DFT results

double perovskite Ba₂CaWO₆ in Fm-3m was studied in GLLB-SC (remark: doubtful), where its mh* (harmonic average over directions) equals 2.941 m0.

CsPt₂Se₃ in R-3m (-1% biaxial strain parallel to (10-10)) was studied in LDA, where its mh* (harmonic average over directions) equals 0.943 m0, its strain energy equals 1.072 meV per atom and its mean in-plane stress σ∥ (positive = tensile) equals -0.602 GPa.